compound, symmetry, case, functional, transition level above valence band (0/-1) [eV], transition level below conduction band (0/-1) [eV], transition level above valence band (-1/-2) [eV], transition level below conduction band (-1/-2) [eV], transition level above valence band (-2/-3) [eV], transition level below conduction band (-2/-3) [eV]
β-Si₃N₄, "P6₃/m, #176", Na_{Si}, DD-RSH-CAM, 1.72, 5.16, 2.48, 4.40, 2.93, 3.96